When tetragonal PbZnSSe in P4/mmm is calculated with DFT-PBE, the density of states within about 0.2 eV of the Fermi level is 0.213 states/eV per atom and the mean Fermi velocity is 7.187 10⁵ m/s.

We ran DFT-PBEsol on NaZn2Ge2 in I4/mmm and found that its density of states within about 0.2 eV of the Fermi level is 0.192 states/eV per atom.

When Sr2TiRuO6 in I4/m (+0.5% biaxial strain in the (100) plane) is calculated with PBE+U, the density of states within about 0.2 eV of the Fermi level is 0.593 states/eV per atom.

We ran MS2 on an ultrathin sheet of Nb2WMoS6Se2 (+1.5% biaxial strain in its plane) and found that its density of states within about 0.2 eV of the Fermi level is 0.497 states/eV per atom.

We ran DFT-PBE on hexagonal Ni2Ge in P6_3/mmc (remark: doubtful: the k-mesh, or the interpolation on it, may be too coarse) and found that its density of states within about 0.2 eV of the Fermi level is 0.654 states/eV per atom.

We ran RPBE on rhombohedral Cd2SSe in R-3m (remark: doubtful) and found that its density of states within about 0.2 eV of the Fermi level is 0.069 states/eV per atom.

When monoclinic Ru2FeNi in C2/m (-2.4% biaxial strain in the (001) plane) is calculated with DFT-PBEsol, the density of states within about 0.2 eV of the Fermi level is 1.131 states/eV per atom, the mean Fermi velocity is 3.533 10⁵ m/s, the spin polarisation near the Fermi level is 1.46 %, the largest spin moment on one atom is 1.915 μB and the mean in-plane stress, positive in tension is -12.07 GPa.

When unstrained Fe0.5Co0.5 (B2, Pm-3m) is measured, the ordered moment is 3 μB (for Fe, ordered alloy, approximate value, polarised neutron diffraction). When CsCl-type CoFe (-3% uniaxial strain along [110]) is calculated with DFT-r2SCAN, the density of states within about 0.2 eV of the Fermi level is 0.379 states/eV per atom, the mean Fermi velocity is 5.658 10⁵ m/s, the spin polarisation near the Fermi level is -27.12 %, the largest spin moment on one atom is 3.021 μB, the energy relative to the unstrained cell is 10.08 meV/atom and the uniaxial stress, positive in tension is -9.351 GPa.

We ran vdW-DF-cx on NiCoPt2 in Cmmm (+1% biaxial strain in the (010) plane) and found that its density of states within about 0.2 eV of the Fermi level is 1.313 states/eV per atom, its mean Fermi velocity is 2.894 10⁵ m/s, its spin polarisation near the Fermi level is -58.42 % and its largest spin moment on one atom is 1.808 μB.

When cubic Cu2AgSn in Fm-3m is calculated with DFT (LDA), the density of states within about 0.2 eV of the Fermi level is 0.208 states/eV per atom and the mean Fermi velocity is 12.67 10⁵ m/s.

We ran DFT-r2SCAN on tetragonal NbAl in I4_1/amd and found that its density of states within about 0.2 eV of the Fermi level is 0.529 states/eV per atom and its mean Fermi velocity is 4.703 10⁵ m/s.

When hexagonal NbC in P6_3/mmc is calculated with DFT-PBEsol, the density of states within about 0.2 eV of the Fermi level is 0.211 states/eV per atom.